{"compound": "Cu4ZrTe4", "space_group": "P-43m", "method": "r2SCAN+rVV10", "calculated density [g/cm3]": 6.43, "decomposition energy ΔEd (compound minus competing phases) [meV/atom]": 75, "E_coh per atom [eV per atom]": 3.96}
{"compound": "TaPt6Al", "space_group": "P4/mmm", "method": "r²SCAN", "enthalpy of formation [eV per atom]": -0.76}